Calculated properties

gaseous WF2 | r²SCAN-D4//PBE0-D3(BJ) (remark: spin-orbit coupling is treated only roughly; a ground state's spin is unsure) | energy of the quintet relative to the triplet -11.5 kJ/mol | broken-symmetry singlet–triplet energy difference, E(BS singlet) − E(triplet) -13.2 kJ/mol
gaseous TaBr | ωB97M-V//PBE0-D3(BJ) (remark: spin-orbit coupling is treated only roughly; a ground state's spin is unsure) | energy of the quintet relative to the triplet 17.0 kJ/mol | broken-symmetry singlet–triplet energy difference, E(BS singlet) − E(triplet) 31.6 kJ/mol
gaseous CoF | r²SCAN-D4//PBE0-D3(BJ) | energy of the quintet relative to the triplet 18.8 kJ/mol